an antiparallel bilayer of H-WTe2 on SnS2 in AbC AcA stacking, sites lettered from the bottom, anions in capitals, strained to a common lattice
functional: r²SCAN+rVV10
remark: not checked against measurements; rough, as the gap is nearly or fully closed
distance from the top atomic plane of the lower layer to the bottom atomic plane of the upper layer: 3.260 Å
electrostatic potential difference (vacuum above minus vacuum below): 197.8 mV
rigid-layer shear (C) mode frequency: 18.0 cm-1
wavenumber of the rigid-layer breathing mode: 28.2 cm-1
sheet density of electrons donated by the lower layer to the upper layer: -7.27 ×10¹² cm⁻²

AbC/AbC-stacked SnSSe over SnSe2 (S, Sn and Se planes from the bottom up), site order bottom to top, uppercase = anion, coherently strained layers
functional: LDA
remark: not checked against measurements
distance from the top atomic plane of the lower layer to the bottom atomic plane of the upper layer: 2.666 Å
electrostatic potential difference (vacuum above minus vacuum below): 124.0 mV
rigid-layer shear (C) mode frequency: 23.4 cm-1
wavenumber of the rigid-layer breathing mode: 29.9 cm-1

AbC AcB-stacked antiparallel heterobilayer of MgCl2 on HfS2, site order bottom to top, uppercase = anion, coherently strained layers
functional: r²SCAN+rVV10
remark: not checked against measurements
distance from the top atomic plane of the lower layer to the bottom atomic plane of the upper layer: 3.106 Å
electrostatic potential difference (vacuum above minus vacuum below): 76.9 mV
rigid-layer shear (C) mode frequency: 18.5 cm-1
wavenumber of the rigid-layer breathing mode: 38.0 cm-1
sheet density of electrons donated by the lower layer to the upper layer: -1.96 ×10¹² cm⁻²

0°-aligned CdCl2-on-ZrSe2 heterobilayer in the AbC AbC registry, site order bottom to top, uppercase = anion, coherently strained layers
functional: LDA
remark: not checked against measurements
distance from the top atomic plane of the lower layer to the bottom atomic plane of the upper layer: 2.879 Å
electrostatic potential difference (vacuum above minus vacuum below): 97.8 mV
rigid-layer shear (C) mode frequency: 17.5 cm-1
wavenumber of the rigid-layer breathing mode: 33.2 cm-1

bilayer of H-MoSTe (S-Mo-Te from the bottom) in AbA CbC stacking, stacking listed bottom to top, anions in uppercase
functional: r²SCAN+rVV10
remark: rough, as the gap is nearly or fully closed
distance from the top atomic plane of the lower layer to the bottom atomic plane of the upper layer: 3.399 Å
rigid-layer shear (C) mode frequency: 12.1 cm-1
wavenumber of the rigid-layer breathing mode: 26.9 cm-1

AbA BcB-stacked Janus bilayer MoSSe (S-Mo-Se/Se-Mo-S), anion sites in capitals, lowest plane first, at a biaxial strain of -4%
functional: rev-vdW-DF2
remark: not checked against measurements; sensitive to the choice of valence shells
distance from the top atomic plane of the lower layer to the bottom atomic plane of the upper layer: 3.283 Å

0°-aligned MgCl2-on-PtS2 heterobilayer in the AbC AbC registry, site order bottom to top, uppercase = anion, coherently strained layers
functional: rev-vdW-DF2
remark: not checked against measurements
distance from the top atomic plane of the lower layer to the bottom atomic plane of the upper layer: 3.041 Å
electrostatic potential difference (vacuum above minus vacuum below): 230.8 mV
rigid-layer shear (C) mode frequency: 19.9 cm-1
wavenumber of the rigid-layer breathing mode: 35.5 cm-1